Calculated properties

Within r2SCAN, a near-interface C dangling bond backed by three Si, SiO₂ on 4H-SiC(11-20) (0.8 Å into the 4H-SiC from interface 2, total charge 0, reaction: C• + H2 → C-H + H) (remark: one path at one site in one model; the same calculation in HSE06 missed its lab check) is found to have a forward barrier of 0.90 eV, a reverse barrier of 0.58 eV and a reaction energy (final less initial state) of 0.32 eV.
a Si dangling bond (backed by two Ge and one O) near the interface of HfO2/SiO2 on Si0.75Ge0.25(001) strained to Si (0.4 Å into the Si0.75Ge0.25 from interface 4, the lower (001) face of Si0.75Ge0.25 against SiO2, total charge 0, reaction: Si-H + HF → Si-F + H2) was studied in r2SCAN (remark: one path at one site in one model; not checked against measurements), where its forward barrier equals 1.93 eV.
Within r2SCAN+rVV10, O vacancy in the vicinity of the a-SiO₂/a-HfO₂ interface (2.7 Å into the amorphous HfO2 from interface 1, total charge 0, reaction: the O vacancy + H2 → 2 H on its cations) (remark: one path at one site in one model; not checked against measurements) is found to have a forward barrier of 0.13 eV, a reverse barrier of 2.63 eV and a reaction energy (final less initial state) of -2.50 eV.
Within HISS, dangling bond on a silicon atom with two Si and one O nearest neighbors, in the vicinity of the Al₂O₃/Si(001) interface (0.6 Å into the Si from interface 2, the lower (001) face of Si against Al2O3, total charge +1, reaction: Si-H + H in a bond of the channel → bare Si + H2) (remark: one path at one site in one model; the same calculation in HSE06 missed its lab check) is found to have a forward barrier of 1.17 eV, a reverse barrier of 0.91 eV and a reaction energy (final less initial state) of 0.26 eV.
Within HSE06, a regular In–O bond near the a-Al₂O₃/bixbyite In₂O₃(001) interface (0.6 Å into the bixbyite In2O3 from interface 2, total charge 0, reaction: In-O + H2O → In-OH + H-O) (remark: one path at one site in one model; the reactants have a lower arrangement; not checked against measurements) is found to have a forward barrier of 0.67 eV and a reaction energy (final less initial state) of 0.40 eV.
Within HSE06, a threefold-coordinated N with a dangling bond (bonded to three Ga) near the Al₂O₃/Al₀.₂₅Ga₀.₇₅N(0001) interface (1.0 Å into the Al0.25Ga0.75N from interface 2, the N face, (000-1), of Al0.25Ga0.75N against Al2O3, total charge 0, reaction: N-H + H′2 → N-H′ + HH′) (remark: one path at one site in one model; more than one step, with one saddle converged; not checked against measurements) is found to have a forward barrier of 1.98 eV and a reverse barrier of 1.98 eV.
A Si dangling bond (backed by three Si, a model of the Pb1 centre) near the interface of Si₄O₅N₂/Si(001) interface (1.0 Å into the Si from interface 2, total charge 0, reaction: Si-H + H2O → Si-OH + H2) was studied in r2SCAN+rVV10 (remark: one path at one site in one model; the bonds that change differ from those named; not checked against measurements), where its forward barrier equals 2.09 eV.
O vacancy in the vicinity of the a-InGaZnO₄/a-Al₂O₃ interface (5.1 Å into the amorphous Al2O3 from interface 1, total charge +1, reaction: H in the O vacancy → the vacancy + H on a nearby anion) was studied in r2SCAN (remark: one path at one site in one model; not checked against measurements), where its forward barrier equals 2.39 eV, its reverse barrier equals 0.60 eV and its reaction energy (final less initial state) equals 1.80 eV.
Within HISS, a Ga dangling bond (backed by three As) near the interface of HfO2 on GaAs(110) (1.0 Å into the GaAs from interface 2, the lower (110) face of GaAs against HfO2, total charge +1, reaction: Ga-H + H on an anion → bare Ga + H2) (remark: one path at one site in one model; the reactants have a lower arrangement; not checked against measurements) is found to have a forward barrier of 0.15 eV and a reaction energy (final less initial state) of -0.40 eV.
Within HISS, an O vacancy near the interface of amorphous Al2O3 on SnO(001) (1.1 Å into the amorphous Al2O3 from interface 1, total charge +1, reaction: H in the O vacancy → the vacancy + H on a nearby anion) (remark: one path at one site in one model; not checked against measurements) is found to have a forward barrier of 2.28 eV, a reverse barrier of 1.69 eV and a reaction energy (final less initial state) of 0.59 eV.
Within r2SCAN, O vacancy near the amorphous SiO₂/amorphous InGaZnO₄ interface (model 2) (0.4 Å into the amorphous SiO2 from interface 1, total charge +2, reaction: H in the O vacancy + H on a nearby anion → the vacancy + H2) (remark: one path at one site in one model; no saddle lies above both ends; not checked against measurements) is found to have a forward barrier of 1.82 eV.
a Si-centred dangling bond with mixed Si₂Ge back-bonding near SiO₂ on Si-strained Si₀.₅Ge₀.₅(001) (0.8 Å into the Si0.5Ge0.5 from interface 2, total charge 0, reaction: Si• + HF → Si-F + H) was studied in r2SCAN+rVV10 (remark: one path at one site in one model; the released atom ends up bonded, not free; not checked against measurements), where its forward barrier equals 1.22 eV, its reverse barrier equals 2.08 eV and its reaction energy (final less initial state) equals -0.86 eV.
Within r2SCAN, host-network oxygen near the interface of a-InGaZn₄O₇ covered by a-Al₂O₃ (1.4 Å into the amorphous InGaZn4O7 from interface 2, total charge +1, reaction: O-H → H on another O, sought towards the channel's middle) (remark: one path at one site in one model; not checked against measurements) is found to have a forward barrier of 0.17 eV, a reverse barrier of 0.70 eV and a reaction energy (final less initial state) of -0.52 eV.
Within HISS, normal Hf-O bond near the interface of a-HfO₂ on a-In₂O₃ (2.0 Å into the amorphous HfO2 from interface 1, total charge 0, reaction: Hf-O + H2 → Hf-H + H-O) (remark: one path at one site in one model; may include a change elsewhere in the stack; not checked against measurements) is found to have a forward barrier of 0.95 eV, a reverse barrier of 0.62 eV and a reaction energy (final less initial state) of 0.34 eV.
a Si dangling bond (backed by two O and one Si) near the interface of SiO2 on Si0.75Ge0.25(110) strained to Si (1.4 Å into the amorphous SiO2 from interface 1, total charge 0, reaction: Si-H → bare Si + H in a nearby bond) was studied in r2SCAN (remark: one path at one site in one model; the bonds that change differ from those named; a lower spin state wasn't relaxed; the same calculation in HSE06 missed its lab check), where its forward barrier equals 2.98 eV and its reverse barrier equals 0.43 eV.
Within HSE06, a silicon dangling bond with three oxygen back bonds near the interface between SiO₂ and Si(110) (model 2) (3.5 Å into the amorphous SiO2 from interface 1, total charge 0, reaction: Si• + H2 → Si-H + H) (remark: one path at one site in one model; this method missed its lab check) is found to have a forward barrier of 0.62 eV, a reverse barrier of 0.25 eV and a reaction energy (final less initial state) of 0.37 eV.
Within HSE06, a •N≡Ga3 center near the Si₃N₄ interface with polar GaN surfaces (0.8 Å into the GaN from interface 2, the N face, (000-1), of GaN against Si3N4, total charge 0, reaction: N• + H2 → N-H + H) (remark: one path at one site in one model; the released atom ends up bonded, not free; the reactants have a lower arrangement; not checked against measurements) is found to have a forward barrier of 0.24 eV.
Within r2SCAN, a near-interface Si dangling bond with three Si back-bonds at Si₂N₂O/Si(001) (1.0 Å into the Si from interface 2, total charge 0, reaction: Si-H → H in one of that atom's back bonds) (remark: one path at one site in one model; the same calculation in HSE06 missed its lab check) is found to have a forward barrier of 1.63 eV, a reverse barrier of 0.23 eV and a reaction energy (final less initial state) of 1.39 eV.
an O vacancy near the interface of HfO2/SiO2 on Si(001) (model 2) (0.8 Å into the amorphous SiO2 from interface 1, the upper (001) face of Si against SiO2, total charge 0, reaction: Si-Si + H2O → Si-OH + H-Si) was studied in RPBE (remark: one path at one site in one model; not checked against measurements), where its forward barrier equals 1.25 eV, its reverse barrier equals 2.60 eV and its reaction energy (final less initial state) equals -1.35 eV.
Within HSE06, host-network oxygen near the interface of a-InGaZnO₄ covered by a-HfO₂ (4.0 Å into the amorphous InGaZnO4 from interface 1, total charge +1, reaction: O-H → H on another O, sought towards the channel's middle) (remark: one path at one site in one model; an end point may not be fully relaxed; may include a change elsewhere in the stack; the path dips below its start; the reactants have a lower arrangement; the start differs between HSE06 and r2SCAN; not checked against measurements) is found to have a forward barrier of 0.10 eV and a reaction energy (final less initial state) of -0.31 eV.
an unsaturated bond on a Ga atom bonded to three N atoms, close to the interface of SiO₂ on the polar faces of Al₀.₂₅Ga₀.₇₅N (0.6 Å into the Al0.25Ga0.75N from interface 1, the metal face, (0001), of Al0.25Ga0.75N against SiO2, total charge 0, reaction: Ga• + HF → Ga-F + H) was studied in r2SCAN (remark: one path at one site in one model; the released atom ends up bonded, not free; an end point may not be fully relaxed; a doubtful saddle; no saddle lies above both ends; more than one step, with one saddle converged; not checked against measurements), where its forward barrier equals 0.00 eV.
O vacancy in the vicinity of the a-InGaZn₄O₇/a-HfO₂ interface (0.9 Å into the amorphous InGaZn4O7 from interface 2, total charge 0, reaction: the O vacancy + H2 → 2 H on its cations) was studied in r2SCAN+rVV10 (remark: one path at one site in one model; more than one step, with one saddle converged; not checked against measurements), where its forward barrier equals 0.39 eV and its reverse barrier equals 0.73 eV.
an As dangling bond (backed by one As, one Ga and one In) near the interface of Al2O3 on As-terminated In0.5Ga0.5As(001) (1.4 Å into the In0.5Ga0.5As from interface 2, the lower As-terminated (001) face of In0.5Ga0.5As against Al2O3, total charge 0, reaction: As-H → bare As + H on a nearby anion) was studied in HISS (remark: one path at one site in one model; not checked against measurements), where its forward barrier equals 0.77 eV, its reverse barrier equals 0.20 eV and its reaction energy (final less initial state) equals 0.56 eV.
Within r2SCAN, an unsaturated bond on a Ga atom bonded to three N atoms, close to the interface of SiO₂ on the polar faces of GaN (0.7 Å into the GaN from interface 1, the Ga face, (0001), of GaN against SiO2, total charge 0, reaction: Ga-H + H2O → Ga-OH + H2) (remark: one path at one site in one model; an end point may not be fully relaxed; more than one step, with one saddle converged; not checked against measurements) is found to have a forward barrier of 2.66 eV.